[r2SCAN] Al₁₂W (110) (space group Im3̄), terminated by a half layer of Al over 2 Al and 2 Al: surface relaxation Δz of the outer Al atoms (relative to the slab center, outward positive) = -0.42 Å
[r²SCAN+rVV10 with HSE06 band edges] Janus SnSeS (space group P3m1), S vacancy, in the growth that favours it most (remark: further charges may be stable): energy of defect formation with the Fermi level at the gap centre = 1.37 eV